Calculated properties

Formula  Symmetry  Theory  Result
copper magnesium titanium selenide (Cu2MgTiSe4)  No. 121  DFT-r2SCAN  electron density of states mass 1.0 m_e; effective density of conduction states at 300 K 2.7e+19 per cm³; distance to the next conduction band 0.17 eV; hole mass 1.9 m_e; hole density of states mass 3.6 m_e; effective density of valence states at 300 K 1.7e+20 per cm³
KCu2(SO4)2(OH)·H2O  Cm  DFT-r2SCAN  electron density of states mass 24 m_e; effective density of conduction states at 300 K 2.9e+21 per cm³; distance to the next conduction band of its spin 3.47 eV; hole mass 8.1 m_e; hole density of states mass 7.8 m_e; effective density of valence states at 300 K 5.5e+20 per cm³
C12H14N4O2  P21/c  r2SCAN+rVV10  electron density of states mass 5.2 m_e; effective density of conduction states at 300 K 2.9e+20 per cm³; distance to the next conduction band 0.00 eV; hole mass 13 m_e; hole density of states mass 10 m_e; effective density of valence states at 300 K 8.4e+20 per cm³
sodium thallium calcium fluoride (NaTlCaF6)  No. 102  DFT-r2SCAN  electron density of states mass 0.86 m_e; effective density of conduction states at 300 K 2e+19 per cm³; distance to the next conduction band 0.48 eV; hole mass 5.7 m_e; hole density of states mass 17 m_e; effective density of valence states at 300 K 1.8e+21 per cm³
cassiterite (SnO2)  -  DFT-r2SCAN  electron density of states mass 0.22 m_e; effective density of conduction states at 300 K 2.6e+18 per cm³; distance to the next conduction band 4.90 eV; hole mass 1.6 m_e; hole density of states mass 1.5 m_e; effective density of valence states at 300 K 4.7e+19 per cm³
Br4 Cl3 Sb3 Se1  No. 156  r2SCAN+rVV10  electron density of states mass 0.78 m_e; effective density of conduction states at 300 K 1.7e+19 per cm³; distance to the next conduction band 0.41 eV; hole mass 3.3 m_e; hole density of states mass 8.6 m_e; effective density of valence states at 300 K 6.3e+20 per cm³
Ba1 Ga1 Ge1 H1  No. 156  DFT-r2SCAN  electron density of states mass 0.073 m_e; effective density of conduction states at 300 K 5e+17 per cm³; distance to the next conduction band 1.52 eV; hole mass 0.45 m_e; hole density of states mass 0.99 m_e; effective density of valence states at 300 K 2.5e+19 per cm³
magnesium indium fluoride (MgIn2F8)  No. 12  DFT-r2SCAN  electron density of states mass 0.51 m_e; effective density of conduction states at 300 K 9.2e+18 per cm³; distance to the next conduction band 3.34 eV; hole mass 5.7 m_e; hole density of states mass 7.8 m_e; effective density of valence states at 300 K 5.5e+20 per cm³
sodium uranium telluride (Na3UTe4)  No. 13  r2SCAN+rVV10  electron density of states mass 13 m_e; effective density of conduction states at 300 K 1.1e+21 per cm³; distance to the next conduction band of its spin 0.00 eV; hole mass 1.5 m_e; hole density of states mass 3.8 m_e; effective density of valence states at 300 K 1.9e+20 per cm³
barium copper iridium oxide (BaCuIrO6)  No. 5  DFT-r2SCAN  electron density of states mass 6.0 m_e; effective density of conduction states at 300 K 3.7e+20 per cm³; distance to the next conduction band of its spin 0.10 eV; hole mass 20 m_e; hole density of states mass 16 m_e; effective density of valence states at 300 K 1.6e+21 per cm³
Br5 Cl1 K2 Mo1  No. 5  r2SCAN+U+rVV10  electron density of states mass 2.2 m_e; effective density of conduction states at 300 K 8.2e+19 per cm³; distance to the next conduction band of its spin 1.27 eV; hole mass 1.8 m_e; hole density of states mass 3.1 m_e; effective density of valence states at 300 K 1.4e+20 per cm³
europium vanadium oxide (Eu3V2O8)  No. 5  DFT-r2SCAN  electron density of states mass 3.7 m_e; effective density of conduction states at 300 K 1.8e+20 per cm³; distance to the next conduction band of its spin 0.14 eV; distance to the conduction bottom of the other spin 0.40 eV; hole density of states mass 34 m_e; effective density of valence states at 300 K 5e+21 per cm³